Simulation summary

Task: estimate the r2SCAN molecular dynamics result for the recoil ejection of W from the surface of clean (211) surface of tungsten (one recoil event of 10.59 eV, momentum normal to the surface and toward the vacuum, outermost W held to the surface by 8 W–W bonds, 0.98 nm² cell at 0 K).
Answer: rise of the W (at 195.63 fs) 3.55 Å and rise of the W (at 249.63 fs) 4.02 Å